Task: estimate the r²SCAN + one-dimensional multiphonon theory with HSE06 coupling result for an interstitial titanium atom in monoclinic HfO₂ (net spin 1 μB at charge -1 and 0 μB at charge -2) (remark: one charge would lose its carrier to a band; such values missed their lab check badly, and real capture can be far faster).
Answer: direct multiphonon capture cross-section at 300 K (electron capture at charge -1) 7.8e-20 cm²

Q: What does PBEsol ΔSCF on r²SCAN+rVV10 geometries give for a C atom (in C4H12HfO4; bonded to 3 H and O; C-O 1.39 Å; one of 3 alike) of reacted Hf(OMe)4 (turned into C4H12FHfO4 (with F from the slab, on Si)) on β-Si3N4(0001) with 6.0 F and 6.0 NH per nm² (coverage 0.67 per nm²) (remark: not checked against measurements; other products may be lower)?
A: The core-level C 1s binding-energy shift (relative to C bonded to 3 H and O in gaseous Hf(OMe)4) is -0.63 eV.

Task: estimate the GGA-PBEsol result for the vacancy-chlorine pair (V_S–Cl_S) in cubic ZnS (in the lowest form on its migration path) (remark: a rival form or path lies close; not checked against measurements).
Answer: relaxation volume (charge +1, Fermi level at the valence band top) -9.3 Å³ and relaxation volume (charge +1, Fermi level at the conduction band bottom) -0.6 Å³

Task: estimate the r²SCAN result for a Zn atom (with a share of the trapped electrons; neighbours O at 2.02, 2.05 and 2.07 Å; nearest metal Zn at 2.51 Å; 5.13 Å from the defect) at interstitial H (charge -1; as a hydroxyl; nearest metals Zn at 2.5 Å, Zn at 2.6 Å, Zn at 2.7 Å, Ga at 2.8 Å and Ga at 2.8 Å) in amorphous In-Ga-Zn oxide (In:Ga:Zn = 1:3:6) (remark: such values missed their lab check; a learned potential made the glass; metals trap two of the electrons, and in HSE06 such forms are almost never as stable as charge +1).
Answer: quadrupole coupling C_Q of ⁶⁷Zn 17.6 MHz and field-gradient asymmetry η 0.56

Task: estimate the ωB97X-D3(BJ) result for gaseous Mo(CO)3(PMe3)⁻ (doublet, anion of: tricarbonyl(trimethylphosphine)molybdenum).
Answer: largest C-Mo-P angle 176 degrees

Task: estimate the transition-state theory on rev-vdW-DF2//r²SCAN+rVV10 (no better than guessing on published processes) result for the initial uptake of bis(ethylcyclopentadienyl)ruthenium after the inhibitor thiophene (100 Pa; a layer with a one-molecule gap in each cell wherever it stays) on bare Ru(0001) versus methylated amorphous SiO2 (a model of SiOCH), with 2.8 Si-CH3 and 1.4 OH per nm² (precursor at 10 Pa) (remark: this method missed its lab check on sticking probabilities; first steps on ideal surfaces, not a film's selectivity; one patch of a glass that a learned potential made; the limits are for a further step that takes 1 s or no time; the slab may have a lower form; this approach missed its lab check on selectivity; uptake on Ru(0001) may be too high; uptake on SiOCH may be too high).
Answer: lower limit of log10 of the uptake rate on Ru(0001) over that on SiOCH (150 °C) 18.3 and upper limit of log10 of the uptake rate on Ru(0001) over that on SiOCH (150 °C) 21.3

Q: What does ωB97M-V/C-PCM//B3LYP-D4 give for Si-Si bond oxidation by Cl₂ in water (silicon cluster model SiH(SiH₃)₂-SiH₃) (3 further explicit waters, etchant at 1 mol/L, one-step oxidation) (remark: this method missed its lab check)?
A: The Gibbs energy barrier at 25 °C (largest rise from the reactants or any minimum reached first) is 104.4 kJ/mol and the log10 of the Eyring rate per bond in s⁻¹ (25 °C, 1 mol/L of etchant) is -5.5.

Task: estimate the HISS result for the vacancy-vacancy pair (V_O–V_Ga) in ZnGaInO₄ (space group P2/m) (with its cations ordered, on the O site with 2 Ga + 2 Zn neighbours at a mean 1.99 Å, net spin 1 μB at charge +2 and 2 μB at charge +1, in a metastable form at charge +2) (remark: may be a broken-symmetry spin state; one charge is never the lowest (negative U)).
Answer: mass-weighted displacement ΔQ between the charge states (+2/+1) 3.09 amu^½ Å and largest displacement of an atom between the charge states (+2/+1) 0.15 Å

Task: estimate the HISS result for nitrogen incorporated in place of oxygen in an amorphous In-Ga-O network (In-to-Ga ratio of 1 to 1) (at an O site originally bonded to Ga at 1.85 Å, Ga at 1.88 Å, Ga at 2.04 Å) (remark: a learned potential made the glass; not checked against measurements, and a related check on crystals missed; a single hole may be bound too weakly; one site in one model).
Answer: transition level below conduction band (+1/0) 0.70 eV, transition level below conduction band (0/-1) 0.91 eV, transition level above valence band (+1/0) 3.02 eV and transition level above valence band (0/-1) 2.81 eV

Task: estimate the harmonic transition-state theory on rev-vdW-DF2 result for the reaction Ti(N(CH3)2)3* → Ti(N(CH3)2)2* + N(CH3)2* on Si-terminated C54-TiSi2(111) (remark: this method missed its lab check on barriers; no saddle, as the path falls straight to the products).
Answer: log10 of the forward rate constant in s⁻¹ (200 °C) 9.5, log10 of the forward rate constant in s⁻¹ (300 °C) 10.0, log10 of the forward rate constant in s⁻¹ (400 °C) 10.4 and log10 of the backward rate constant in s⁻¹ (300 °C, per site at unit coverages) 7.1

Q: What does RPBE on rescaled r²SCAN geometries give for a free-standing [111] nanowire (d = 1.24 nm) of Nb (space group Im3̄m) (19 atoms per repeat) (remark: functionals differ widely on its moments)?
A: The density of states at the Fermi level is 1.32 states/(eV atom).

Task: estimate the HSE06-D3(BJ)//r²SCAN+rVV10 result for the reaction AsH2C(CH3)3(g) → AsHC(CH3)3* + H* (dissociative adsorption) at two bonded surface atoms (bare Ge and bare Ge) on otherwise H-terminated Ge(110) (1.36 nm² cell) (remark: not checked against measurements).
Answer: adsorption energy before reaction (negative if bound) -1.32 eV and reaction energy (from the separated reactants to the product) -1.79 eV

Task: estimate the rev-vdW-DF2 result for substitutional defect W_Zr in an unsupported 1T-ZrS₂ sheet one monolayer thick (remark: such values missed their lab check).
Answer: transition level above valence band (+2/+1) 0.20 eV, transition level below conduction band (+2/+1) 0.94 eV, transition level relative to the vacuum level (+2/+1) -6.40 eV, transition level above valence band (+1/0) 0.57 eV, transition level below conduction band (+1/0) 0.57 eV and transition level relative to the vacuum level (+1/0) -6.02 eV

Q: What does PBE0-D3(BJ) on r²SCAN+rVV10 geometries give for the reaction Zr-O + H2O → Zr-OH + H-O of one molecule with one Zr-O bond in amorphous Zr₂Al₂O₇ network (at one 2.38 Å bond picked as typical, with the attacked Zr bonded to 7 O, and the leaving O to 1 Al and 3 Zr at angles of 87°, 90° and 129° to the bond) (remark: a learned potential made the glass)?
A: The calculated gap of the cell at Γ (before the molecule comes) is 5.81 eV.

Task: estimate the ωB97M-V//ωB97X-D3(BJ) result for the dissociation of TeBr₄⁻ into TeBr₃ and Br⁻ in the gas phase (remark: not checked against measurements).
Answer: dissociation energy at 0 K 1.97 eV

Q: What does ωB97M-V//ωB97X-D3(BJ) give for gaseous MoCp2H⁻ (anion of: bis(cyclopentadienyl)hydridomolybdenum)?
A: The ground-state spin multiplicity is 1.

Q: What does harmonic transition-state theory on r²SCAN+rVV10//rev-vdW-DF2 give for the loss of one H atom from adsorbed Rh(CH₂CHCH₂)₂ to the Rh(111) surface, leaving Rh(CH₂CHCH₂)(CH₂CHCH)* and H* (remark: the same calculation in rev-vdW-DF2 missed its lab check on barriers; the slab's lower magnetic state isn't used)?
A: The log10 of the forward rate constant in s⁻¹ (200 °C) is 10.7, the log10 of the forward rate constant in s⁻¹ (300 °C) is 11.0, the log10 of the forward rate constant in s⁻¹ (400 °C) is 11.3 and the log10 of the backward rate constant in s⁻¹ (300 °C, per site at unit coverages) is 5.1.

Task: estimate the LAK on r²SCAN geometries result for an O vacancy (charge +1; the missing O was bonded to 3 Ga; nearest metals Ga at 2.0 Å, Ga at 2.4 Å, Ga at 2.5 Å, Ga at 3.1 Å and Zn at 3.5 Å) in amorphous GaZnO_x (Ga/Zn = 5/1) (remark: not checked against measurements; a learned potential made the glass; this form is never the stable one in HSE06).
Answer: standard deviation of the whole ESR pattern from In, Ga and H hyperfine splittings 160.4 mT, standard deviation of the whole ESR pattern from In, Ga and H hyperfine splittings (without the nucleus that adds most) 5.6 mT and participation ratio of the spin (as a share of a cell of about 170 atoms) 0.021

Q: What does RPBE//r²SCAN+rVV10 give for the removal of one surface atom as IrH(g) on clean Ir(111) surface after uptake of 23.6 H atoms/nm² (0.76 nm² cell) (remark: not checked against measurements; an upper bound)?
A: The removal energy (at the easiest site found, with any ligands taken from the surface) is 5.13 eV.

Q: What does r²SCAN+rVV10 give for tetragonal (P4mm) BaTiO₃(001) sandwiched between NiO₂-terminated LaNiO₃(001) electrodes under short-circuit conditions (17 cation planes thick, ending in BaO, cubic perovskite LaNiO3 strained to fit the film, abrupt single-domain model, planes counted from the interface that the polarization points away from) (remark: not checked against measurements)?
A: The mean cation Bader charge in cation plane 1 is 1.57 e, the mean cation Bader charge in cation plane 2 is 2.29 e, the mean cation Bader charge in cation plane 3 is 1.56 e, the mean cation Bader charge in cation plane 4 is 2.30 e, the mean cation Bader charge in cation plane 5 is 1.56 e and the mean cation Bader charge in cation plane 6 is 2.30 e.

Task: estimate the r²SCAN+rVV10 result for antipolar orthorhombic (Pbca) ZrO2 with La on 3.12% of the cation sites, Al on 3.12% of the cation sites and compensating vacancies on 1.56% of the O sites (stress-free, one quasi-random Zr30LaAlO63 cell) (remark: not checked against measurements).
Answer: shortest edge of the pseudocubic cell 5.033 Å, middle edge of the pseudocubic cell 5.091 Å and longest edge of the pseudocubic cell 5.252 Å

Task: estimate the RPBE on r²SCAN geometries result for tungsten replacing titanium in Ti₂CN (space group I4₁/amd) (an ordered alloy) (remark: not checked against measurements).
Answer: solution energy (against bulk W and bulk Ti) 2.29 eV

Q: What does r²SCAN+rVV10 give for a wurtzite AlN(0001) thin film sandwiched between NiAl(110) electrodes under short-circuit conditions (8 cation planes thick, CsCl-type NiAl strained to fit the film, abrupt single-domain model) (remark: not checked against measurements; the electrode is strained by up to 6.0%)?
A: The out-of-plane polarization in the film's middle as a share of the bulk's is 101 %.

Task: estimate the r²SCAN result for a periodically ordered alloy containing 1 P_As per 4 As lattice sites in GaAs (space group F4̄3m) (neutral Ga4As3P cell of symmetry P-43m, in shear on (111) along [11-2], other stresses relaxed).
Answer: distance between the Ga-As neighbours that the load stretches most (at 38.5% shear strain) 2.564 Å, distance between the Ga-As neighbours that the load stretches most (at 42% shear strain) 2.580 Å, distance between the Ga-As neighbours that the load stretches most (at 45.5% shear strain) 2.597 Å and distance between the Ga-As neighbours that the load stretches most (at 49% shear strain) 2.601 Å